Computed values

When La3Pt2N3P2 (I4/mmm) (on the lattice of La3Ni2N3P2) is calculated with optB88-vdW, the density of states within about 0.2 eV of the Fermi energy is 0.348 states/eV per atom.
When tetragonal W$_5$Mo$_4$Fe (P4/mmm) (on the lattice of Nb5Mo4Fe) is calculated with r²SCAN, the density of states within about 0.2 eV of the Fermi energy is 0.496 states/eV per atom, the spin polarization near E$_F$ is -10.97 % and the maximum site-projected spin moment is 2.683 μB.
When monoclinic Fe$_5$Pt$_3$ (C2/m) is calculated with r²SCAN, the density of states within about 0.2 eV of the Fermi energy is 0.733 states/eV per atom, the spin polarization near E$_F$ is -65.25 % and the maximum site-projected spin moment is 3.089 μB.
When monoclinic Ni$_3$Sb$_4$ (C2/m) (at 2.5 GPa) is calculated with r²SCAN, the density of states within about 0.2 eV of the Fermi energy is 0.458 states/eV per atom.
When cubic TiCu$_4$Cd (F$\bar{4}$3m) (on the lattice of ZrCu4Cd) is calculated with LDA, the density of states within about 0.2 eV of the Fermi energy is 0.371 states/eV per atom.
When rhombohedral NbMoSe$_4$ (R3m) (at 1.5 GPa) is calculated with r2SCAN+rVV10, the density of states within about 0.2 eV of the Fermi energy is 0.453 states/eV per atom.
When hexagonal CoAl$_3$ (P6$_3$/mmc) is calculated with GGA-PBEsol, the density of states within about 0.2 eV of the Fermi energy is 0.204 states/eV per atom.
We ran MS0 on tetragonal Y$_2$ZrIr$_3$ (P4/mmm) and found that its density of states within about 0.2 eV of the Fermi energy is 0.477 states/eV per atom.
When cubic Au$_3$PS$_4$ (P$\bar{4}$3m) is calculated with vdW-DF-cx, the density of states within about 0.2 eV of the Fermi energy is 0.145 states/eV per atom.
We ran mBEEF on monoclinic PdPtIn$_3$ (P2/m) and found that its density of states within about 0.2 eV of the Fermi energy is 0.236 states/eV per atom.
We ran r²SCAN on tetragonal CoPdAs (P4/nmm) and found that its density of states within about 0.2 eV of the Fermi energy is 0.210 states/eV per atom.
We ran r²SCAN on rhombohedral CoFe$_6$ (R$\bar{3}$m) (on the lattice of CoCu6) and found that its density of states within about 0.2 eV of the Fermi energy is 0.797 states/eV per atom, its spin polarization near E$_F$ is -68.31 % and its maximum site-projected spin moment is 2.762 μB.
When TiMoS2Se2 (P3m1) (+3% uniaxial strain along [11-20]) is calculated with GW (G₀W₀@PBE), the density of states within about 0.2 eV of the Fermi energy is 0.077 states/eV per atom.
We ran MS0 on trigonal Re$_3$Se$_2$Te$_4$ (P3m1) and found that its density of states within about 0.2 eV of the Fermi energy is 0.886 states/eV per atom.
When monoclinic InAlAsSb (P2$_1$/m) (on the lattice of InAlPSb) is calculated with AM05, the density of states within about 0.2 eV of the Fermi energy is 0.352 states/eV per atom.
We ran HSE03 on monoclinic Sr$_2$Ni$_6$Sn (C2/m) and found that its density of states within about 0.2 eV of the Fermi energy is 0.349 states/eV per atom.